{"compound": "YAu4P2F", "space_group": "P21/m, #11", "method": "r2SCAN+rVV10", "ΔEf [eV per atom]": -0.85}
{"compound": "Sc5Ge2", "space_group": "P-1, #2", "method": "r²SCAN", "ΔEf [eV per atom]": -0.65}
{"compound": "Bi2FeO5", "space_group": "P21, #4", "method": "r2SCAN+U+rVV10", "ΔEf [eV per atom]": -1.37}
{"compound": "ZnMnO2", "space_group": "P3m1, #156", "method": "HSE06", "ΔEf [eV per atom]": -1.72}
{"compound": "AuScO", "space_group": "P4/nmm", "method": "r2SCAN+rVV10", "ΔEf [eV per atom]": -2.37}
{"compound": "Mg3VN2Se2", "space_group": "Pca21, #29", "method": "r2SCAN+rVV10", "ΔEf [eV per atom]": -1.30}
{"compound": "Ti4O3N2", "space_group": "C2/m", "method": "r²SCAN", "ΔEf [eV per atom]": -2.62}
{"compound": "Lu2Zn2O5", "space_group": "P2/m, #10", "method": "r²SCAN", "ΔEf [eV per atom]": -2.82}
{"compound": "CrN", "space_group": "P63/mmc", "experiment": "CrN (Fm-3m): formation enthalpy = -123 kJ/mol (298 K)", "method": "r²SCAN", "ΔEf [eV per atom]": -0.84}
{"compound": "YbZnCl5", "space_group": "P-1", "method": "r²SCAN", "ΔEf [eV per atom]": -1.91}
{"compound": "CuHg3AlO5", "space_group": "P21, #4", "method": "r2SCAN+rVV10", "ΔEf [eV per atom]": -1.19}
{"compound": "Cu3AsP", "space_group": "P-3m1, #164", "method": "r2SCAN+rVV10", "ΔEf [eV per atom]": -0.06}
{"compound": "MgAl2TeSe3", "space_group": "P2/m, #10", "method": "r2SCAN+rVV10", "ΔEf [eV per atom]": -1.03}
{"compound": "Ta7C", "space_group": "P63/mmc, #194", "method": "r²SCAN", "ΔEf [eV per atom]": 0.01}
{"compound": "TiCu2", "space_group": "I4/mmm, #139", "method": "r²SCAN", "ΔEf [eV per atom]": -0.12}
{"compound": "AgInZrTe4", "space_group": "C2, #5", "method": "r2SCAN+rVV10", "ΔEf [eV per atom]": -0.49}